With DFT (LDA), we obtain for wurtzite AlN co-doped with Li (12.5% of cation sites) and Si (25% of cation sites) (zero external stress, random alloy modelled by one Al$_{30}$Si$_{12}$Li$_6$N$_{48}$ SQS, no domain walls) (remark: the same calculation in r2SCAN+rVV10 missed its lab check) a piezoelectric coefficient d$_{33}$ of 6.9 pm/V, a piezoelectric coefficient d$_{31}$ of -2.7 pm/V, a piezoelectric coefficient d$_{15}$ of -2.9 pm/V and a d$_{33}$,f of a substrate-clamped film along the c axis of 5.21 pm/V.

Calculations on Sb(SiMe3)3 adsorbed on α-cristobalite SiO2(101) with 4.9 single silanols per nm² (0.61 intact molecules per nm²) with r2SCAN+rVV10 (remark: this method missed its lab check) yield an E$_{ads}$ (negative for stable adsorption) of -0.91 eV.

With harmonic transition-state theory on r2SCAN+rVV10//rev-vdW-DF2, we obtain for the reaction Cu(Me-amd)* → Cu(CH3NC(CH3)NCH2)* + H* on Cu(111) (Me-amd: N,N'-dimethylacetamidinate) (remark: the same calculation in rev-vdW-DF2 missed its lab check on barriers) a log10 k$_{fwd}$ (s⁻¹) at 200 °C of 4.3, a log10 k$_{fwd}$ (s⁻¹) at 300 °C of 5.9, a log10 k$_{fwd}$ (s⁻¹) at 400 °C of 7.0, a log10 of the reverse rate constant in s⁻¹ at 300 °C, per site at unit coverages of 8.2 and a log10 of the reactive uptake coefficient per gas-surface collision at T = 300 °C of 0.0.

Calculations on O-site Cl in amorphous Ga-Zn mixed oxide ([Ga]:[Zn] = 1:2) (O site originally coordinated by Ga (1.85 Å) and three Zn (1.97, 2.02 and 2.12 Å)) with DFT-r2SCAN (remark: a learned potential made the glass; not checked against measurements; one site in one model; the ion has left its site, so it's more like an interstitial near a neutral vacancy) yield an E$_c$ − ε(+1/−1) of -0.26 eV.

Calculations on the ligand transfer F* + Sn(acac)2 → acac* + SnF(acac), which hands acac to a top La atom (originally bonded to 9 F) on (0001) LaF$_3$ (surface area of 1.33 nm² per cell) with rev-vdW-DF2//r2SCAN+rVV10 (remark: r2SCAN+rVV10 missed its lab check on barriers; a higher saddle may lie on the way; a lower path may exist; the saddle covers only a later part of the step; the saddle covers only part of the step) yield a reverse activation energy from the adsorbed products of 0.26 eV.

With HSE06 on r2SCAN geometries, we obtain for an O atom (bonded to 3 In and 1 Zn at 2.02 to 2.32 Å) in amorphous In-Ga-Zn oxide (In:Ga:Zn = 3:1:2) (defect-free, quenched sample 5) (remark: such values missed their lab check; a learned potential made the glass) an electric quadrupole coupling constant C_Q of the O-17 nucleus of 1.94 MHz.

With ωB97M-V//r2SCAN+rVV10, we obtain for the reaction Al(HCOO)3* → Al vacancy + Al(HCOO)3(g) at a top Al atom (originally bonded to 2 O and 2 F) on amorphous Al$_2$O$_3$ with 7.2 F/nm² (surface area of 1.11 nm² per cell) (remark: not checked against measurements; one patch of a glass that a learned potential made; the surface is metastable, as it has a lower form) an E$_{des}$(etch product) of 3.45 eV.

With PBEsol (partly with r2SCAN force constants) + T-matrix and Boltzmann transport, we obtain for F$_\text{As}$ in cubic aluminum arsenide (off-centre F configuration with q = +2, phonon–electron scattering omitted) (remark: the same calculation in r2SCAN missed its lab check on dopants that give free carriers; the defect's scattering is probably a little low) a defect density threshold for 10% suppression of κ$_{ph}$ at T = 300 K of 2.6e+18 per cm³ and a defect density threshold for 50% suppression of κ$_{ph}$ at T = 300 K of 3.2e+19 per cm³.

With DD-PBE0 on HSE06 geometries, we obtain for Fe$_\text{Si}$ in sinoite (disilicon dinitride oxide) (charge 0, spin 2, about C1 symmetry, nucleus: Fe with 1 O at 1.77 Å and 3 N at 1.81 to 1.88 Å, part of the defect and with the most spin) a net unpaired spin inside the atomic Voronoi polyhedron of 3.695 electrons.

Calculations on the gas-phase dissociative electron attachment e⁻ + MoCl(PMe3)2 → Mo(PMe3)2⁻ + Cl with B2GP-PLYP-D3(BJ)//ωB97X-D3(BJ) (remark: not checked against measurements; a ground state's spin is unsure) yield a reaction threshold energy from thermochemistry at 0 K of 5.16 eV.

With DFT-r2SCAN, we obtain for lutetium-doped GaN, hexagonal BN-like polymorph with planarity enforced, 16.7% cation-site doping (epitaxial constraint: wurtzite-phase (0001), biaxial strain +2%, single quasirandom configuration, Ga$_{40}$Lu$_8$N$_{48}$) (remark: not checked against measurements) a ΔE relative to the wurtzite film of 362.1 meV per formula unit.

With ωB97M-V without VV10//ωB97X-D3(BJ), we obtain for gaseous RhCp(PF3) (name: (cyclopentadienyl)(trifluorophosphine)rhodium) (remark: a ground state's spin is unsure) a magnitude of the dipole moment of 2.68 D.

Calculations on an O atom (of a hydroxyl; neighbours Ga at 1.88 Å (which has 4 O), Ga at 1.99 Å (5 O); H at 0.983 Å; 0.98 Å from the defect) at interstitial H (charge +1; as a hydroxyl; nearest metals Ga at 2.4 Å, Ga at 2.5 Å, Ga at 2.7 Å, Ga at 3.1 Å and Ga at 3.3 Å) in Ga$_2$O$_3$ (amorphous) (broadening of 1 eV, energy axis shifted so the ZnO peak matches experiment) with r2SCAN with half a core hole (remark: such values missed their lab check; a learned potential made the glass; includes a lasting rearrangement of the glass) yield an oxygen K-edge photoabsorption onset (defined by σ reaching 0.25 Mb) of 534.42 eV, a centroid energy of the O K-edge absorption spectrum between 528 and 548 eV of 540.57 eV, an E$_{peak}$ (O K-edge XAS, peak 1 of 3) of 536.8 eV, an absorption peak position E$_{peak}$ at the O K edge (peak 2 of 3) of 540.2 eV and an oxygen K-edge NEXAFS peak position (3rd peak out of 3) of 542.4 eV.

With RPBE on rescaled r2SCAN geometries, we obtain for a free-standing 0.9 nm thick (010) film of PtSi [Pnma] (5 atomic layers) a N(E$_F$) of 0.314 states/(eV atom).

Calculations on Sn on Zr's site in monoclinic ZrO2 [P21/c] (in its lowest form at each charge) with DFT-HSE06 (remark: not checked against measurements) yield an algebraically smallest eigenvalue of P$_{ij}$, the elastic dipole tensor, in the 0 charge state (positive if the crystal expands) of -3.2 eV, a second-largest principal component of the elastic dipole tensor for charge state 0 (positive if the defect expands the lattice) of -0.7 eV and a largest principal value of the elastic dipole tensor in charge state 0 (positive for lattice expansion) of 2.4 eV.

With DD-PBE0, we obtain for interstitial oxygen in amorphous indium gallium zinc oxide (In:Ga:Zn = 1:4:1) (incorporated as peroxide when the defect charge is 0, one O forming bonds of 2.19 and 2.19 Å to In, the other of 1.87 Å to Ga and 2.27 Å to In, Fermi level at the CB minimum, chemical potential set by ½O$_2$) (remark: a learned potential made the glass; not checked against measurements, and a related check on crystals missed; a single hole may be bound too weakly; one site in one model; includes a lasting rearrangement of the glass; a lower form of another sort isn't counted) a charged-state formation energy (q = -1) of -1.06 eV.

Calculations on the etch step (*Ge)3GeH + HF(g) + H2O(g) → (*Ge)2GeHF + *GeH + H2O(g) (HF breaking the Ge-Ge back bond, with H2O as the proton's relay) on Ge(111) surface with each topmost Ge atom bonded to one H atom (simulation cell of 1.25 nm²) with r2SCAN+rVV10 yield a length of the newly formed Ge–F bond in the product of 1.78 Å and a length of the newly formed Ge–H bond in the product of 1.53 Å.

With r2SCAN ΔSCF on r2SCAN+rVV10 geometries, we obtain for a C atom (bonded to 3 H and N; one of 6 alike) of gaseous (cyclopentadienyl)tris(dimethylamido)zirconium (ZrCp(NMe2)3) (gas phase, single molecule) (remark: its lab check passed, but lacked some of these elements) an E$_B$(C 1s) (E$_{vac}$ = 0, calibrated to one experimental line) of 290.79 eV, a carbon 1s core-electron binding energy shift (ΔCEBE) from C bonded to 4 H in gaseous CH$_4$ of -0.05 eV, a C 1s CLS in the initial-state approximation, relative to C bonded to 4 H in an isolated CH$_4$ molecule of 0.91 eV and a final-state effect on the C 1s core-electron binding energy shift from C bonded to 4 H in gaseous CH$_4$ of -0.96 eV.

Calculations on the reaction Si-O + HF → Si-F + H-O of one molecule with one Si-O bond in amorphous SiOₓ with x = 1.75 (modelled as Si40O70) (at one 1.63 Å bond picked for a low transition state, with the attacked Si bonded to 4 O, and the leaving O to 2 Si at an angle of 119° to the bond) with PBE0-D3(BJ) on r2SCAN+rVV10 geometries (remark: the same calculation in r2SCAN+rVV10 missed its lab check on reaction energies; the glass is a bond-switching model; the attacked bond doesn't fully break) yield a ΔE$_r$ with respect to the isolated gas molecule and the empty glass host (exothermic if < 0) of 0.10 eV.

With harmonic transition-state theory on rev-vdW-DF2, we obtain for the decomposition of surface-bound H$_2$O to surface-bound OH and hydrogen adatom on Rh(211) (remark: this method missed its lab check on barriers) a log10 k$_{fwd}$ (s⁻¹) at 200 °C of 7.2, a log10 k$_{fwd}$ (s⁻¹) at 300 °C of 8.0, a log10 k$_{fwd}$ (s⁻¹) at 400 °C of 8.6, a log10 of the reverse rate constant in s⁻¹ at 300 °C, per site at unit coverages of 4.1 and a log10 of the reactive uptake coefficient per gas-surface collision at T = 300 °C of -1.3.

Calculations on Ni$_3$Hf [#166] (r²SCAN geometry) with r2SCAN + Boltzmann transport with a constant mean free path (remark: this method missed its lab check; the mean Hall coefficient's sign depends on the scattering that is assumed; the bands' parts of the mean Hall coefficient nearly cancel, so unequal scattering could change even its sign; so anisotropic that a polycrystal's value can lie far from the mean) yield an ordinary low-field Hall coefficient R$_H$ for B ∥ a at 295 K (negative for electrons) of -9.32 ×10⁻¹⁰ m³/C, an ordinary Hall resistivity per unit field ρ$_H$/B at 295 K for weak B along c (negative for electron-like conduction) of 15.2 ×10⁻¹⁰ m³/C and a direction-averaged ordinary low-field Hall coefficient R$_H$ at 295 K (negative for electrons) of -1.16 ×10⁻¹⁰ m³/C.

Calculations on gaseous MoMe2 (name: dimethylmolybdenum) with ωB97M-V without VV10//ωB97X-D3(BJ) (remark: not checked against measurements) yield a mean static electronic polarizability ⟨α⟩ of 12.5 Å^3.

With HSE06 on r2SCAN geometries, we obtain for a Zn atom (neighbours O at 1.92, 1.96, 2.08, 2.08 and 2.19 Å; nearest metal Zn at 2.61 Å; 3.9 Å from the defect) at interstitial H (charge 0; as H on metal; nearest metals In at 1.9 Å, Ga at 2.0 Å, Zn at 2.4 Å, In at 3.5 Å and Zn at 3.6 Å) in non-crystalline In–Ga–Zn oxide with [In]:[Ga]:[Zn] = 3:1:1 (remark: a learned potential made the glass; the structure isn't a minimum in HSE06; this form is never the stable one in HSE06) a N$_s$↑ − N$_s$↓ in the atom's PAW sphere of -0.005 electrons, an on-site p spin magnetisation within the PAW radius of 0.001 electrons and a net spin of d character in the atom's projector augmented-wave sphere of 0.014 electrons.

With ωB97M-V/SMD//B3LYP-D4 with 12 explicit outer waters, we obtain for [MoO$_3$(C$_2$H$_4$O$_2$)(H$_2$O)]²⁻ in aqueous solution (octahedral, singlet, ligand bound by 2 alcohol O; ligand, in any protonation state: ethylene glycol) a total charge on the outer waters from IAO population analysis of -0.55 e.

Calculations on Ti-substituted Pca2₁ Hf$_{0.5}$Zr$_{0.5}$O$_2$, 9.38% of cation sites (fully relaxed, single Zr$_{15}$Hf$_{14}$Ti$_3$O$_{64}$ SQS) with DFT-HSE06 (remark: not checked against measurements) yield a Hill-averaged bulk modulus of 178 GPa and a Hill-averaged shear modulus of 99 GPa.

Calculations on interstitial magnesium (Mg$_\text{i}$) diffusion in rutile germanium oxide [#136] (path: the lowest for long-range travel along one line, charge +2) with DFT-r2SCAN (remark: not checked against measurements) yield an energy barrier to migration with the cell volume changed hydrostatically by -1.5% of 0.435 eV, an energy barrier to migration with the cell volume changed hydrostatically by +1.5% of 0.373 eV, a diffusion barrier at -2% equibiaxial strain in the (001) plane of 0.493 eV, a diffusion barrier at +2% equibiaxial strain in the (001) plane of 0.323 eV, a migration energy at -1% strain under uniaxial stress along [100], most favorable orientation of 0.499 eV and a migration energy at +1% strain under uniaxial stress along [100], most favorable orientation of 0.474 eV.

With harmonic transition-state theory on RPBE//rev-vdW-DF2, we obtain for SiCl(CH$_3$)$_3$* dissociation into SiCl(CH$_3$)$_2$* and CH$_3$* on Co(0001) (remark: the path may rise further; only an estimate, as no saddle converged; further bonds break past the saddle; the reactant is unbound in this method, so this means little) a log10 k$_{fwd}$ (s⁻¹) at 200 °C of -5.0, a log10 k$_{fwd}$ (s⁻¹) at 300 °C of -2.1 and a log10 k$_{fwd}$ (s⁻¹) at 400 °C of 0.0.

With RPBE on rescaled rev-vdW-DF2 geometries, we obtain for the Ru(10$\bar{1}$0) slab with a single Ti-for-Ru substitution at 3.0 Å depth (remark: the same calculation in rev-vdW-DF2 missed its lab check on pure metals) a substitution energy E$_{sub}$ (Ti on the Ru site, elemental solid reference states) of -1.27 eV and an energy of segregation from the corresponding site 4.6 Å deep to this site (negative if favorable) of -0.23 eV.

With r2SCAN ΔSCF on r2SCAN+rVV10 geometries, we obtain for a C atom (in C2H6Al; bonded to 3 H and Al, and to Al of the surface) of reacted AlMe2Cl (split into C2H6Al (on Al and F) and Cl (on Al)) on partially F-terminated AlN(0001) (three F to every four top Al atoms) (at a coverage of 1.00/nm²) (remark: not checked against measurements; the slab has an unscreened polarization field; other products may be lower) a shift in C 1s binding energy from that of C bonded to 3 H and Al in gas-phase dimethylaluminum chloride (DMAC) of 0.49 eV, an initial-state part of the C 1s shift (relative to C bonded to 3 H and Al in gaseous AlMe2Cl) of 1.88 eV and a final-state (screening) part of the C 1s shift (relative to C bonded to 3 H and Al in gaseous AlMe2Cl) of -1.39 eV.

With optB88-vdW//rev-vdW-DF2, we obtain for loss of one H atom from adsorbed SiH$_3$N(CH$_3$)$_2$ to the surface, forming SiH$_2$N(CH$_3$)$_2$* and H*, on Si-terminated Mo$_3$Si(110) (remark: the same calculation in rev-vdW-DF2 missed its lab check; the top lies below the separated reactants or products) an E$_{TS}$ − E$_{IS}$, with the adsorbed reactant as initial state of 0.13 eV and a transition-state energy relative to the gas-phase reactant of -1.96 eV.

Calculations on Ga$_7$Pt$_3$ [#229] (r²SCAN geometry) with HSE06 + Boltzmann transport with a constant mean free path (remark: the same calculation in r2SCAN missed its lab check; the mean Hall coefficient's sign depends on the scattering that is assumed) yield an ordinary Hall coefficient R$_0$ in the weak-field limit at 295 K (negative for electron-like carriers) of 2.62 ×10⁻¹⁰ m³/C.

With ωB97M-V without VV10//ωB97X-D3(BJ), we obtain for gaseous WS2 (name: tungsten disulfide) (remark: a ground state's spin is unsure) a magnitude of the dipole moment of 3.37 D.